Calculated properties

compound, space group, method, result
AgIn5Sn, "C2/c, #15", DFT (r2SCAN), ΔHf 0.0 eV atom⁻¹
Tl3Pm2TmSe6, C2/m, r²SCAN+rVV10, me* 0.83 m_0
AgGaAl, "P3m1, #156", DFT (r2SCAN), V/N 17 A^3/atom
C7H8O2S2, P21/c, r²SCAN+rVV10, m*_DOS (electrons) 7.5 m_0; Nc at room temperature 5.1e+20 cm^-3; energy separation to the next conduction band 0.00 eV; mh 1.8 m_0; hole density-of-states effective mass 1.8 m_0; VB effective density of states at room temperature 6.3e+19 cm^-3
Sr2LaGaO5, "Fmmm, #69", hybrid DFT (HSE06), theoretical band-gap energy 5.0 eV
Ca3Pd5In6, Pmmn, DFT (r2SCAN), closest Pd–In contact distance 2.72 Å; closest Ca–Pd contact distance 3.09 Å; closest Ca–In contact distance 3.11 Å
Li2ZnSe2, "P3m1, #156", hybrid DFT (HSE06), theoretical direct band gap 2.51 eV; theoretical Eg^SOC 2.42 eV
ErPdZn, "P-62m, #189", DFT (r2SCAN), ωp 3.88 eV; root-mean-square Fermi velocity 3.98 ×10⁵ m/s; product of resistivity and mean free path 14.7 ×10⁻¹⁶ Ω m²; minimum unscreened plasma frequency 3.28 eV; maximum plasma energy ħω_p 4.87 eV; ρλ product along the best axis 9.29 ×10⁻¹⁶ Ω m²
NaTlGaBr3, "P21/m, #11", r²SCAN+rVV10, principal component of the electric field gradient at the gallium site 3.50 ×10²¹ V/m²; Ga quadrupolar asymmetry parameter ηQ 0.88; absolute value of eQV_zz/h at the gallium nucleus 14.5 MHz; maximum gallium nuclear quadrupole resonance (NQR) frequency 8.12 MHz
ScHfInAl, P4mm, DFT (r2SCAN), Sc-projected spin moment magnitude from a calculation with spin-orbit coupling 0.36 μ_B; net spin magnetic moment including spin–orbit interaction 0.57 μB per formula unit
RbUSe2F, "P21/m, #11", r²SCAN+rVV10, maximum integrated spin magnetization within an atomic sphere 1.61 μ_B
Ba2Fe2P2N, "C2/m, #12", DFT (r2SCAN), hole effective mass at 11 degrees from the direction perpendicular to the bc plane 1.5 m_0; hole mass along the b-axis 2.2 m_0; hole effective mass at 11° from the c axis 3.5 m_0